Calculated properties

[PBEsol] intermetallic Li7Mg (P-6m2), +1.6% equibiaxial strain in (0001) (remark: doubtful: the k-mesh, or the interpolation on it, may be too coarse): energy difference ΔE with respect to the unstrained lattice = 1.405 meV atom⁻¹, average in-plane stress (σxx + σyy)/2 (tensile > 0) = 0.546 GPa